## delta-TiN, uniaxial strain ε = -0.5% along [001]
r2SCAN results
remark: without LO-TO splitting
ω_max(Γ): 535 cm⁻¹

## Si4 Ta1 Ti3 [Pmmm], uniaxial strain ε = -1% along [001]
PBE results
computed VBM–CBM gap: 0.0 eV

## Cd1 Mn2 O4 [I4_1/a]
LDA results
remark: not the ground state
largest local magnetic moment (spin contribution): 3.876 μB

## Si4 Ti3 W1 [Pmm2], 2 GPa
PBEsol results
computed VBM–CBM gap: 0.0 eV